Calculated properties

Calculations on an antimony-for-nickel substitution in NiCl₂ (P6₃mc) (1 out of 18) with r²SCAN+rVV10 yield a total spin moment per cell of 33 Bohr magnetons and a maximum site-projected spin moment of 1.594 Bohr magnetons. With DFT-LDA, we obtain for a neutral missing hydrogen atom in Ba₂NH (R3m) (periodic cell with 28 atoms) (remark: doubtful: a missing or small moment may come from starting with too little spin, or none) a total spin moment per cell of 0.000 Bohr magnetons and a maximum site-projected spin moment of 0.000 Bohr magnetons.